DFT results

Within r2SCAN+rVV10, La2Ni2Ir(013) in Immm (no spin) is found to have a WF of 2.98 eV.
Sr3CdGa8(SeO3)16 in P1 was studied in HSE06, where its computed band gap in the presence of spin-orbit coupling equals 5.22 eV, its ρ_calc equals 4.69 g/cm3 and its energy above the lowest-energy combination of other phases equals 4 meV atom⁻¹.
K2Sn2Se5 in C2/c was studied in r2SCAN, where its E_f equals -0.86 eV atom⁻¹.
Ba24CrZr5O36 in P-1 was studied in r2SCAN (remark: the magnetic order is undecided), where its total magnetic moment per atom equals 0.03 μB per atom.
L12 MnNi3 was studied in r2SCAN+rVV10, where its total magnetic moment per atom equals 1.39 μB per atom. As measured, it has a saturation moment per atom of 1.1 μB (Cu3Au(L1_2) type, ordered, extrapolated to 0 K, highest reported value).
Within r2SCAN+rVV10, the (310) surface of Ti5Te4 in I4/m is found to have a WF of 4.00 eV.
Cs2Y2Sb2Se9 in C2/m was studied in r2SCAN+rVV10, where its ρ_calc equals 5.18 g/cm3, its energy above the lowest-energy combination of other phases equals 7 meV atom⁻¹ and its cohesive energy equals 3.88 eV atom⁻¹.
Within r2SCAN, the He interstitial in ScGa2 in Imma (remark: in a cell of 12 atoms) is found to have a binding energy of a single interstitial He atom of -2.24 eV and an effective volume of one added helium atom of 13.0 Å^3.
Within band alignment in G0W0 (on r2SCAN's bands), SnSe2(101) in I-42d (remark: about 0.6 eV more on a face of like energy) is found to have an IP (G0W0) of 6.42 eV and an electron affinity χ of the lowest-energy surface from G_0W_0 of 4.17 eV. Experiment gives SnSe2 (P-3m1) an electron affinity of 5.18 eV (n-type).
A Cu substitutional on Zn in ordered Cd0.75Zn0.25Te in I-42m was studied in the study of a defect (r2SCAN+rVV10, against HSE06's band edges), where its defect formation enthalpy at mid-gap E_F under the growth conditions most favourable to the defect equals 0.16 eV and its E_form (lowest-energy defect site, midgap E_F, growth conditions favouring the defect) equals 0.16 eV.
SeOF2 in P21 was studied in HSE06, where its computed E_gap equals 5.93 eV.
Co5Pt7 in Cm was studied in r2SCAN, where its largest local moment equals 2.23 μ_B, its magnetisation μ_0M equals 0.89 T, its unsigned degree of spin polarisation at E_F equals 42 % and its energy by which FM order is favored over the best competing order equals 20 meV per magnetic atom.
Within r2SCAN+rVV10, LiZn2GaS4 in I-42m is found to have a ρ_calc of 3.59 g/cm3, an energy above the lowest-energy combination of other phases of 2 meV atom⁻¹ and a cohesive energy of 3.62 eV atom⁻¹.
Cd5TeS4 in P3m1 was studied in r2SCAN+rVV10, where its total magnetic moment per atom equals 0.00 μB per atom.
Within r2SCAN, the (110) surface of BaBi2Nb2O9 in Cmc21 is found to have a r2SCAN molecular adsorption energy of H2 of -0.08 eV.
The (12-1) surface of Sr8Hf7WN16 in C2/m was studied in r2SCAN, where its WF equals 1.55 eV.
Hf2Rh5Sn in Pbam was studied in r2SCAN, where its E_f equals -0.92 eV atom⁻¹.
Within r2SCAN+rVV10, HgSn(BO3)2 in R-3 is found to have a total magnetic moment per atom of 0.00 μB per atom.
In2GeSe4 in I222 was studied in r2SCAN+rVV10, where its incompressibility equals 21 GPa.
Within r2SCAN, Rh5Ga2Si in Pbam is found to have a majority-minus-minority spin polarisation of the current of 0.00 %, a lowest Drude plasma frequency in any crystal direction of 2.21 eV, a largest plasma energy ħω_p along any direction of 3.51 eV, a ρλ product of 21.0 10⁻¹⁶ Ω m², a resistivity–mean free path product along the most favorable axis of 14.4 10⁻¹⁶ Ω m² and a ρλ along the worst axis of 32.1 10⁻¹⁶ Ω m².
Ni5GeP(112) in P4/mmm (no spin) was studied in r2SCAN, where its WF equals 4.95 eV.
Within r2SCAN, the (111) surface of Y4Ga12Al in Im-3m is found to have a r2SCAN molecular adsorption energy of NH3 of -1.16 eV.
The H interstitial in Sr7Nb6O21 in R-3 was studied in r2SCAN, where its effective volume of one added hydrogen atom equals 0.2 Å^3 and its net cell magnetic moment change ΔM for one added H atom equals 0.00 μ_B.
Dy2MnIr3 in P63/mmc was studied in r2SCAN, where its E_f equals -0.85 eV atom⁻¹.
A neutral Y vacancy in Y12Co5Bi in Immm (Y-rich) was studied in r2SCAN, where its defect formation enthalpy ΔH_f equals 2.24 eV.
CoRh2Pb3 in Pmma was studied in r2SCAN, where its volume per atom equals 20.5 Å^3/atom.
The (11-22) surface of MgAu2Ga in P63/mmc was studied in r2SCAN+rVV10, where its WF equals 4.29 eV.
Zn2TeSe in P3m1 was studied in r2SCAN+rVV10, where its ρ_calc equals 5.54 g/cm3, its energy above the lowest-energy combination of other phases equals 36 meV atom⁻¹ and its cohesive energy equals 2.79 eV atom⁻¹.
Ba(BF4)F in Pmn21 was studied in r2SCAN, where its volume per atom equals 13.6 Å^3/atom.
Within the study of adsorption in HSE06 (starting from r2SCAN+rVV10's structures), Cu3TaTe4(100) in P-43m is found to have an E_ads(O) from HSE06 of 1.50 eV, an E_ads(S) from HSE06 of 0.62 eV and a ΔΔE_ads(O − S) from HSE06 hybrid DFT of 0.88 eV.
Mg(NO3)2 in Pa-3 was studied in derived from HSE06, and from the study of self-trapping (r2SCAN, with the carrier's self-interaction removed), with any spin-orbit correction, where its computed E_g (incl. any SOC shift) − STH level depth equals 3.95 eV.
Within RPBE, the (310) surface of Pd5Ge2 in C2/c is found to have a WF of 4.65 eV.